Simulation summary

[r2SCAN] low-density amorphous structure of InGaZnO4 at 5.24 grams per cubic centimetre, O atom (bonded to 1 In, 1 Ga and 1 Zn; 2.63 Å from the defect) at interstitial H (charge +1; as a hydroxyl; nearest metals Ga at 2.4 Å, Zn at 2.5 Å, In at 2.9 Å, Zn at 2.9 Å and Zn at 3.0 Å) (remark: not checked against measurements; a learned potential made the glass; includes a lasting rearrangement of the glass; without the cell's charged background, about 0.2 eV higher per unit of positive charge; with the core hole its sign may differ): initial-state O 1s binding-energy shift (relative to its element's mean in the defect-free film) = 0.02 eV, initial-state O 1s binding-energy shift (relative to the same atom without the defect) = 0.13 eV